Computed values

According to HSE06 hybrid DFT, SnC₉Si₂ in #115 (+1.2% [110] uniaxial strain) (remark: doubtful) has a theoretical minimum vertical band gap of 0.914 eV.